{"formula": "NH3 on clean RuAl(110)", "case": "coverage 1.00 per nm², intact", "xc": "rev-vdW-DF2", "shortest N(adsorbate)-Ru(surface) bond length [Å]": 2.23}
{"formula": "SiN(C(CH3)(NCH3))(CH3)(ads) on Ru(10-15)", "xc": "rev-vdW-DF2", "shortest adsorbate-to-substrate N–Ru bond distance [Å]": 2.08, "shortest adsorbate-to-substrate Si–Ru bond distance [Å]": 2.40, "length of the longest C-N bond within the adsorbed species [Å]": 1.47, "d(C–C) in the adsorbate [Å]": 1.50, "N–Si bond distance in the adsorbate [Å]": 1.80}